{"compound": "H/TiN(100) with 5.6 H atoms nm⁻² adsorbed on the originally clean surface", "system": "surface area of 0.71 nm² per cell", "method": "r2SCAN+rVV10", "remark": "a rebuilt layer, which a real surface needn't reach; from a provisional projection", "mean ICOHP of the intact back bonds to N before the modification (surface Ti bonded to 1 H of the added atoms) [eV]": -3.30, "mean ICOHP of the intact back bonds to N after the modification (surface Ti bonded to 1 H of the added atoms) [eV]": -3.48}
{"compound": "initially clean AlN(10-10) with 3.2 nm⁻² of N replaced, each by 3 Br", "system": "surface area of 0.93 nm² per cell", "method": "r2SCAN+rVV10", "remark": "a rebuilt layer, which a real surface needn't reach; from a provisional projection", "mean ICOHP of the intact back bonds to N before the modification (surface Al bonded to 1 Br of the added atoms) [eV]": -5.92, "mean ICOHP of the intact back bonds to N after the modification (surface Al bonded to 1 Br of the added atoms) [eV]": -5.79}
{"compound": "GaN(0001) with a mixed termination of 75% Ga–OH and 25% Ga–H2O, after Br replaces 5.7 × 10¹⁴ OH per cm²", "system": "surface area of 1.05 nm² per cell", "method": "r2SCAN+rVV10", "remark": "a rebuilt layer, which a real surface needn't reach; from a provisional projection; the polar slab has an unscreened field; the starting surface has a lower form", "mean ICOHP of the intact back bonds to N before the modification (surface Ga bonded to 1 Br of the added atoms) [eV]": -5.77, "mean ICOHP of the intact back bonds to N after the modification (surface Ga bonded to 1 Br of the added atoms) [eV]": -5.59}
{"compound": "HF-adsorbed β-Si3N4(0001) (4.0 HF per nm², starting termination 6.0 F and 6.0 NH per nm²)", "system": "surface area of 1.50 nm² per cell", "method": "r2SCAN+rVV10", "remark": "a rebuilt layer, which a real surface needn't reach; from a provisional projection", "mean ICOHP of the intact back bonds to N before the modification (lifted surface Si bonded to 1 F of the added atoms) [eV]": -8.49, "mean ICOHP of the intact back bonds to N after the modification (lifted surface Si bonded to 1 F of the added atoms) [eV]": -8.74}